First-principles data

crystal & symmetry & functional & result \\
\hline
PbHg$_{2}$Cl$_{6}$ & P$\bar{1}$ & r²SCAN+rVV10 shifted to the HSE06 gap & lowest photon energy with direct absorption coefficient α$_{dir}$ ≥ 1 μm⁻¹ 3.87 eV; calculated optical absorption onset relative to E$_{g}$ 0.30 eV; lowest photon energy with direct absorption coefficient α$_{dir}$ ≥ 10 μm⁻¹ 4.28 eV; coefficient of direct absorption for 589 nm light 0.00 per μm; ideal solar cell efficiency for a 0.5 μm thick absorber with direct absorption only 0.1 % \\
ordered Cs$_{0.5}$Rb$_{0.5}$Au$_{2}$P & I$\bar{4}$m2 & r²SCAN+rVV10 & energy spacing of the two uppermost valence bands 0.00 eV \\